r2SCAN gives amorphous indium zinc oxide (In:Zn = 1:1) with self-trapped holes forming a peroxide defect of charge +2 (remark: a learned potential made the glass; not checked against measurements, and a related check on crystals missed) a SD of ε(+2/0) over sites at the valence band top of 0.21 eV and a standard deviation among valence-band-edge sites of the +2/0 charge-state transition level referenced to the valence band maximum of 0.18 eV.